First-principles data

monoclinic ZrO<sub>2</sub>, Ca<sub>Zr</sub>-H<sub>i</sub>, charge 0, spin 1/2, about C1 symmetry, nucleus: Ca with 1 H at 2.21 Å and 7 O at 2.22 to 2.50 Å, part of the defect, 2.5 Å from the atom with the most spin / r2SCAN on HSE06 geometries (remark: this charge is never the stable one; the isotropic part lacks core polarization) / ⁴³Ca Fermi-contact hyperfine constant: 0.15 MHz / anisotropic ⁴³Ca hyperfine constant b (A∥ = a + 2b): -1.15 MHz